| Compound | Space group | Theory | Remark | Debye temperature Θ$_{D}$ from the average sound velocity [K] | observed |
|---|---|---|---|---|---|
| Sc$_{2}$LaAlO$_{6}$ | R3 | DFT (PBE) | - | 529.4 | - |
| Ni (nickel) | - | DFT (PBE) | - | 486.6 | Debye temperature 456 K (bulk) |
| Ge7C3 | Imm2 | SevenNet-l3i5 (machine-learned potential) | doubtful: it relaxed to a cell whose proportions differ from the given one's by over 8% | 338.9 | - |
| Ca$_{2}$Ir$_{2}$O$_{5}$ | Pbam | DFT (PBEsol) | - | 405.7 | - |
| LaScY$_{2}$O$_{6}$ | R3 | DFT (PBE) | - | 445.9 | - |
| Cu$_{2}$GaAlO$_{4}$ | P2/m | DFT (PBEsol) | - | 536.4 | - |
| ordered Sn$_{0.75}$Ge$_{0.25}$O$_{2}$ | P2/m | DFT (PBE) | - | 541.2 | - |
| InAl$_{2}$P$_{3}$ | P3m1 | DFT (PBEsol) | - | 414.6 | - |
| GaAlP2 | P-4m2 | r2SCAN+rVV10 | - | 494.6 | - |
| TiTaC$_{2}$ | P4/mmm | DFT (r2SCAN) | - | 706.9 | - |
| In$_{2}$GaP$_{2}$As | Cm | PET-OMat-S (machine-learned potential) | - | 293.0 | - |
| NiCuAl$_{2}$ | P4/mmm | DFT (r2SCAN) | - | 513.2 | - |